W₃CuY₄Sr₈O₂₄ (No. 2) by HSE06 => largest atomic moment 0.75 μB, magnetisation 0.00 T, lead of parallel spins over the best other order -4 meV per magnetic atom
L12 trinickel aluminide, (110) face by r²SCAN => work function 4.31 eV
PbAg₂GeS₄ (No. 40), (120) face by r²SCAN (remark: perhaps lowered by a distortion) => surface energy 0.34 J/m2
MnZnCdTe₃ (No. 44) by r²SCAN => density 5.39 g/cm³, energy above competing phases 9 meV/atom, cohesive energy 2.66 eV/atom
Zn₆AgRh₅ (No. 71) by r²SCAN => volume 13.6 Å³/atom
rhombohedral Y2Fe17 (R-3m) by r²SCAN => formation energy 0.00 eV/atom
LaGaSe2 (Pm) by AMSET (on r²SCAN's bands) => mobility of electrons in the cell 51.0 cm²/(V s), mobility of holes in the cell 81.7 cm²/(V s)
CaSiTeO₆ (No. 149), (0001) face by r²SCAN => ionization energy 4.79 eV
GaNiZr (No. 189) by r²SCAN => shear modulus 84 GPa, Young's modulus 213 GPa
SnSr₂ (No. 62), (112) face by r²SCAN => surface energy 0.63 J/m2
Zn₂GeS₄ (No. 31), (211) face by r²SCAN => surface energy 0.53 J/m2
Ga₂Ba₂CsF₁₁ (No. 139) by r²SCAN => calculated least direct gap 7.35 eV
B6As (R-3m) by an optimally tuned hybrid (PBE-based) => tuned share of exact exchange at short range 23.1 %, spread of the Wannier function that it's tuned on 1.87 Å²
ThBN (No. 63) by r²SCAN => shear modulus 123 GPa, Young's modulus 305 GPa
ZnPdGd (No. 189), (10-10) face by r²SCAN => surface energy 1.25 J/m2
ScAgBa₂O₄ (No. 123) by HSE06 => calculated band gap 3.17 eV